Calculated properties

dissociation of adsorbed CH2CHCCH into adsorbed CH2CHCC and H on Mo/N-terminated β-Mo2N(001); harmonic transition-state theory on optB88-vdW//rev-vdW-DF2 (remark: the same calculation in rev-vdW-DF2 missed its lab check on barriers; the program warned about an electronic state); log10(kf/s⁻¹) at 200 °C: 8.6; log10(kf/s⁻¹) at 300 °C: 9.4; log10(kf/s⁻¹) at 400 °C: 9.9; log10 of the reverse rate constant in s⁻¹ at 300 °C, per site at unit coverages: 8.5; log₁₀ of the surface reaction probability per collision from the gas phase at 300 °C: 0.0
elementary step N2H4* + Br* → NH2NH* + HBr* on Mo(110); harmonic transition-state theory on r2SCAN+rVV10//rev-vdW-DF2 (remark: the same calculation in rev-vdW-DF2 missed its lab check on barriers; only an estimate, as no saddle converged); log10 of the site-normalized forward rate constant in s⁻¹ at unit coverages, 200 °C: -6.5; log10 of the site-normalized forward rate constant in s⁻¹ at unit coverages, 300 °C: -3.0; log10 of the site-normalized forward rate constant in s⁻¹ at unit coverages, 400 °C: -0.5; log10 of the reverse rate constant in s⁻¹ at 300 °C, per site at unit coverages: 8.1
O atom transfer from adsorbed MoOI2 to the Si-terminated Mo3Si(110) surface, leaving MoI2*; harmonic transition-state theory on optB88-vdW//rev-vdW-DF2 (remark: the same calculation in rev-vdW-DF2 missed its lab check on barriers; the saddle has no imaginary mode on a rigid slab); log10(kf/s⁻¹) at 200 °C: 3.6; log10(kf/s⁻¹) at 300 °C: 5.2; log10(kf/s⁻¹) at 400 °C: 6.3; log10 of the reverse rate constant in s⁻¹ at 300 °C, per site at unit coverages: 7.2
the reaction CNH2* → NH2* + C* on N/Ti-terminated TiN(100); harmonic transition-state theory on RPBE//rev-vdW-DF2; log10(kf/s⁻¹) at 200 °C: 6.4; log10(kf/s⁻¹) at 300 °C: 7.7; log10(kf/s⁻¹) at 400 °C: 8.6; log10 of the reverse rate constant in s⁻¹ at 300 °C, per site at unit coverages: 5.8
loss of one I atom from adsorbed Al(CH2CHCH2)I to the Al/Ni-terminated NiAl(110) surface, leaving Al(CH2CHCH2)* and I*; harmonic transition-state theory on RPBE//rev-vdW-DF2 (remark: only an estimate, as no saddle converged); log10(kf/s⁻¹) at 200 °C: 12.2; log10(kf/s⁻¹) at 300 °C: 12.3; log10(kf/s⁻¹) at 400 °C: 12.4; log10 of the reverse rate constant in s⁻¹ at 300 °C, per site at unit coverages: 11.4
the reaction HfCl4* + H* → HfCl3* + HCl* on Hf/N-terminated HfN(100); harmonic transition-state theory on RPBE//rev-vdW-DF2 (remark: the program warned about an electronic state; freeing the products takes more than this barrier; probably too high; only an estimate, as no saddle converged; a reactant or product has no intact minimum); log10 of the site-normalized forward rate constant in s⁻¹ at unit coverages, 200 °C: -16.6; log10 of the site-normalized forward rate constant in s⁻¹ at unit coverages, 300 °C: -11.1; log10 of the site-normalized forward rate constant in s⁻¹ at unit coverages, 400 °C: -7.2
side-chain bond scission in cyclo[C(C(C)(CH))CCC(CH3)(O)CHCH]* to form cyclo[C(C(C)2)CCC(CH3)(O)CHCH]* and H* on Ru(10-11); harmonic transition-state theory on rev-vdW-DF2 (remark: this method missed its lab check on barriers); log10(kf/s⁻¹) at 200 °C: 4.8; log10(kf/s⁻¹) at 300 °C: 6.3; log10(kf/s⁻¹) at 400 °C: 7.4; log10 of the reverse rate constant in s⁻¹ at 300 °C, per site at unit coverages: 7.5
the reaction AlClF2* → AlF2* + Cl* on Al-terminated γ-TiAl(110); harmonic transition-state theory on RPBE//rev-vdW-DF2; log10(kf/s⁻¹) at 200 °C: 7.9; log10(kf/s⁻¹) at 300 °C: 8.8; log10(kf/s⁻¹) at 400 °C: 9.4; log10 of the reverse rate constant in s⁻¹ at 300 °C, per site at unit coverages: 11.6; log₁₀ of the surface reaction probability per collision from the gas phase at 300 °C: 0.0